Formula	Case	Functional	Remark	Result
protolytic equilibrium [WOF4(H2O)] ⇌ [WOF4(OH)]⁻ + H⁺ in aqueous medium	-	r2SCAN-D4/SMD//B3LYP-D4 with no outer waters and a literature proton hydration energy	the same calculation in ωB97M-V/SMD missed its lab check; the method's mean absolute error on like measurements is 4.0 log units	pKa (25 °C) -4.8
[WO2(C6H4O2)(OH)(H2O)]⁻ = [WO3(C6H4O2)(H2O)]²⁻ + H⁺ (aqueous)	ligand, in any protonation state: catecholate	DLPNO-CCSD(T)/CBS//B3LYP-D4 plus ωB97M-V/SMD solvation with no outer waters and a literature proton hydration energy	the same calculation in ωB97M-V/SMD missed its lab check; the method's mean absolute error on like measurements is 4.4 log units	pKa (25 °C) 11.5
protolytic equilibrium [TiCl3(OH)(H2O)2] ⇌ [TiOCl3(H2O)2]⁻ + H⁺ in aqueous medium	-	ωB97M-V/C-PCM//B3LYP-D4 with no outer waters and a literature proton hydration energy	the same calculation in ωB97M-V/SMD missed its lab check	pKa (25 °C) -5.6
solution-phase equilibrium [In(C3H3O4)(H2O)5]²⁺ ⇌ [In(C3H2O4)(H2O)4]⁺ + H⁺ + H2O (solvent: water)	ligand, in any protonation state: malonate	LC-ωPBE-D3(BJ)/SMD//B3LYP-D4 with no outer waters and a literature proton hydration energy	the same calculation in ωB97M-V/SMD missed its lab check; the method's mean absolute error on like measurements is 4.1 log units	pKa (25 °C) -0.5
reaction [Ru(SO4)(H2O)5]⁺(aq) ⇌ [Ru(SO4)(OH)(H2O)4](aq) + H⁺(aq)	ligand, in any protonation state: sulfate	ωB97M-V/C-PCM//B3LYP-D4 with no outer waters and a literature proton hydration energy	the same calculation in ωB97M-V/SMD missed its lab check	pKa (25 °C) -5.4
acid dissociation [Pb(NH2OH)(H2O)5]²⁺ ⇌ [Pb(NH2OH)(OH)(H2O)4]⁺ + H⁺ in water	ligand, in any protonation state: hydroxylamine	PBE0-D3(BJ)/SMD//B3LYP-D4 with no outer waters and a literature proton hydration energy	the same calculation in ωB97M-V/SMD missed its lab check; the method's mean absolute error on like measurements is 4.1 log units	pKa (25 °C) 7.6
ionization equilibrium C2H5NO2 ⇌ H⁺ + C2H4NO2⁻ (aqueous)	ligand, in any protonation state: acetohydroxamate	r2SCAN-D4/SMD//B3LYP-D4 with no outer waters and a literature proton hydration energy	the same calculation in ωB97M-V/SMD missed its lab check; the method's mean absolute error on like measurements is 3.4 log units	pKa (25 °C) 14.7
formation of [Mn(OH)3(H2O)]⁻ from aqueous [Mn(OH)2(H2O)3] with release of H2O and H⁺	-	LC-ωPBE-D3(BJ)/SMD//B3LYP-D4 with no outer waters and a literature proton hydration energy	the same calculation in ωB97M-V/SMD missed its lab check; the method's mean absolute error on like measurements is 4.1 log units	pKa (25 °C) 13.5
formation of [TiO(H3SiO4)(OH)2]⁻ from [Ti(H3SiO4)(OH)3(H2O)2] in aqueous solution with release of 2 H2O and one H⁺	ligand, in any protonation state: silicate	r2SCAN-D4/SMD//B3LYP-D4 with no outer waters and a literature proton hydration energy	the same calculation in ωB97M-V/SMD missed its lab check; the method's mean absolute error on like measurements is 4.0 log units	pKa (25 °C) 5.3
the aqueous equilibrium C4H8NO4⁺ ⇌ C4H7NO4 + H⁺	ligand, in any protonation state: iminodiacetate	ωB97M-V/SMD//B3LYP-D4 with 12 explicit outer waters	the method's mean absolute error on like measurements is 1.1 log units	pKa (25 °C) 0.9; ΔG°_rxn(25 °C) 5.3 kJ/mol
protolytic equilibrium [Zr(OH)4(H2O)2] ⇌ [Zr(OH)5(H2O)]⁻ + H⁺ in aqueous medium	-	ωB97M-V/C-PCM//B3LYP-D4 with no outer waters and a literature proton hydration energy	the same calculation in ωB97M-V/SMD missed its lab check	pKa (25 °C) 10.1
reaction [Cd(NO3)(H2O)5]⁺(aq) ⇌ [Cd(NO3)(OH)(H2O)4](aq) + H⁺(aq)	ligand, in any protonation state: nitrate	PBE0-D3(BJ)/SMD//B3LYP-D4 with no outer waters and a literature proton hydration energy	the same calculation in ωB97M-V/SMD missed its lab check; the method's mean absolute error on like measurements is 4.1 log units	pKa (25 °C) 13.6
the aqueous equilibrium [Ru(C6H5O2)(H2O)4]²⁺ ⇌ [Ru(C6H4O2)(H2O)4]⁺ + H⁺	ligand, in any protonation state: catecholate	ωB97M-V/SMD//B3LYP-D4 with no outer waters and a literature proton hydration energy	this method missed its lab check; the method's mean absolute error on like measurements is 4.1 log units	pKa (25 °C) -4.0; ΔG°_rxn(25 °C) -22.7 kJ/mol
[Si(C6H6O7)(OH)3]⁻ = [Si(C6H5O7)(OH)3]²⁻ + H⁺ (aqueous)	ligand, in any protonation state: citrate	ωB97M-V/SMD//B3LYP-D4 with 12 explicit outer waters	this method missed its lab check; the method's mean absolute error on like measurements is 1.6 log units	pKa (25 °C) 2.5; ΔG°_rxn(25 °C) 14.4 kJ/mol
[Si(C6H4O2)(OH)3]⁻ = [SiO(C6H4O2)(OH)2]²⁻ + H⁺ (aqueous)	ligand, in any protonation state: catecholate	ωB97M-V/SMD//B3LYP-D4 with no outer waters and a literature proton hydration energy	this method missed its lab check; the method's mean absolute error on like measurements is 4.1 log units	pKa (25 °C) 20.2; ΔG°_rxn(25 °C) 115.4 kJ/mol
the aqueous equilibrium [Cu(C2H8N2)(H2O)]⁺ ⇌ [Cu(C2H8N2)(OH)] + H⁺	ligand, in any protonation state: ethylenediamine	ωB97M-V/C-PCM//B3LYP-D4 with no outer waters and a literature proton hydration energy	the same calculation in ωB97M-V/SMD missed its lab check	pKa (25 °C) 12.0
solution-phase ionization [Si(C6H4O2)2(OH)]⁻ + H2O ⇄ [Si(C6H4O2)2(OH)2]²⁻ + H⁺ (solvent: water)	ligand, in any protonation state: catecholate	ωB97M-V/SMD//B3LYP-D4 with no outer waters and a literature proton hydration energy	this method missed its lab check; the method's mean absolute error on like measurements is 4.1 log units	pKa (25 °C) 13.5; ΔG°_rxn(25 °C) 77.3 kJ/mol
reaction C3H11N2⁺(aq) ⇌ C3H10N2(aq) + H⁺(aq)	ligand, in any protonation state: 1,3-diaminopropane	r2SCAN-D4/SMD//B3LYP-D4 with no outer waters and a literature proton hydration energy	the same calculation in ωB97M-V/SMD missed its lab check; the method's mean absolute error on like measurements is 3.4 log units	pKa (25 °C) 11.5
ionization equilibrium [Ti(C2H3O2)(OH)3(H2O)] + H2O ⇌ H⁺ + [TiO(C2H3O2)(OH)2(H2O)2]⁻ in water	ligand, in any protonation state: acetate	ωB97M-V/SMD//B3LYP-D4 with 12 explicit outer waters	this method missed its lab check; the method's mean absolute error on like measurements is 1.6 log units	pKa (25 °C) 7.4; ΔG°_rxn(25 °C) 42.0 kJ/mol
protolytic equilibrium [WO2(C2H4O2)(OH)2(H2O)] ⇌ [WO2(C2H3O2)(OH)2(H2O)]⁻ + H⁺ in aqueous medium	ligand, in any protonation state: acetate	r2SCAN-D4/SMD//B3LYP-D4 with 12 explicit outer waters	the same calculation in ωB97M-V/SMD missed its lab check; the method's mean absolute error on like measurements is 2.6 log units	pKa (25 °C) 1.0
the aqueous equilibrium [Hg(OH)2(H2O)] ⇌ [Hg(OH)3]⁻ + H⁺	-	ωB97M-V/SMD//B3LYP-D4 with no outer waters and a literature proton hydration energy	this method missed its lab check; the method's mean absolute error on like measurements is 4.1 log units	pKa (25 °C) 19.3; ΔG°_rxn(25 °C) 110.1 kJ/mol
the aqueous equilibrium [PbF(H2O)3]⁺ ⇌ [PbF(OH)(H2O)2] + H⁺	-	PBE0-D3(BJ)/SMD//B3LYP-D4 with no outer waters and a literature proton hydration energy	the same calculation in ωB97M-V/SMD missed its lab check; the method's mean absolute error on like measurements is 4.1 log units	pKa (25 °C) 10.0
ionization equilibrium C7H6O2 ⇌ H⁺ + C7H5O2⁻ (aqueous)	ligand, in any protonation state: benzoate	ωB97M-V/SMD//B3LYP-D4 with 12 explicit outer waters plus a DLPNO-CCSD(T) correction found without them	the method's mean absolute error on like measurements is 1.0 log units	pKa (25 °C) 4.3
acid dissociation [GaF(H2O)5]²⁺ ⇌ [GaF(OH)(H2O)4]⁺ + H⁺ in water	-	LC-ωPBE-D3(BJ)/SMD//B3LYP-D4 with no outer waters and a literature proton hydration energy	the same calculation in ωB97M-V/SMD missed its lab check; the method's mean absolute error on like measurements is 4.1 log units	pKa (25 °C) -0.1
the aqueous equilibrium [NiF3(H2O)3]⁻ ⇌ [NiF3(OH)(H2O)2]²⁻ + H⁺	-	ωB97M-V/SMD//B3LYP-D4 with no outer waters and a literature proton hydration energy	this method missed its lab check; the method's mean absolute error on like measurements is 4.1 log units; a species may have a lower form	pKa (25 °C) 16.0; ΔG°_rxn(25 °C) 91.1 kJ/mol
reaction C7H7N2⁺(aq) ⇌ C7H6N2(aq) + H⁺(aq)	ligand, in any protonation state: benzimidazole	DLPNO-CCSD(T)/CBS//B3LYP-D4 plus ωB97M-V/SMD solvation with no outer waters and a literature proton hydration energy	the same calculation in ωB97M-V/SMD missed its lab check; the method's mean absolute error on like measurements is 3.2 log units	pKa (25 °C) 3.8
the aqueous equilibrium [In(C2H7O7P2)(H2O)4]²⁺ ⇌ [In(C2H6O7P2)(H2O)4]⁺ + H⁺	ligand, in any protonation state: 1-hydroxyethane-1,1-diphosphonate	LC-ωPBE-D3(BJ)/SMD//B3LYP-D4 with no outer waters and a literature proton hydration energy	the same calculation in ωB97M-V/SMD missed its lab check; the method's mean absolute error on like measurements is 4.1 log units	pKa (25 °C) -3.0
reaction [AlCl2(H2O)4]⁺(aq) ⇌ [AlCl2(OH)(H2O)3](aq) + H⁺(aq)	-	PBE0-D3(BJ)/SMD//B3LYP-D4 with 12 explicit outer waters	the same calculation in ωB97M-V/SMD missed its lab check; the method's mean absolute error on like measurements is 2.2 log units; a structure keeps a stray imaginary mode	pKa (25 °C) 5.7
the aqueous equilibrium [MoO(O2)2(H2O)2] ⇌ [MoO(O2)2(OH)]⁻ + H2O + H⁺	ligand, in any protonation state: peroxide	PBE0-D3(BJ)/SMD//B3LYP-D4 with no outer waters and a literature proton hydration energy	the same calculation in ωB97M-V/SMD missed its lab check; the method's mean absolute error on like measurements is 4.1 log units	pKa (25 °C) -3.1
the aqueous equilibrium [In(OH)2(H2O)4]⁺ ⇌ [In(OH)3(H2O)3] + H⁺	-	DLPNO-CCSD(T)/CBS//B3LYP-D4 plus ωB97M-V/SMD solvation with no outer waters and a literature proton hydration energy	the same calculation in ωB97M-V/SMD missed its lab check; the method's mean absolute error on like measurements is 4.4 log units	pKa (25 °C) 7.8
the aqueous equilibrium [NbO(OH)(H2O)4]²⁺ ⇌ [NbO(OH)2(H2O)3]⁺ + H⁺	-	ωB97M-V/SMD//B3LYP-D4 with no outer waters and a literature proton hydration energy	this method missed its lab check; the method's mean absolute error on like measurements is 4.1 log units	pKa (25 °C) -10.2; ΔG°_rxn(25 °C) -57.9 kJ/mol
acid dissociation [Fe(C3H4N2)(H2O)5]²⁺ ⇌ [Fe(C3H4N2)(OH)(H2O)4]⁺ + H⁺ in water	ligand, in any protonation state: pyrazole	PBE0-D3(BJ)/SMD//B3LYP-D4 with no outer waters and a literature proton hydration energy	the same calculation in ωB97M-V/SMD missed its lab check; the method's mean absolute error on like measurements is 4.1 log units	pKa (25 °C) 8.9